Sc$_2$NbVO$_7$ in Cm | HSE06 (remark: doubtful: the cell and its end members may not have kept one structure) | formation energy referenced to the C2/m phases of Sc$_2$V$_2$O$_7$ and Sc$_2$Nb$_2$O$_7$ -116.8 meV/atom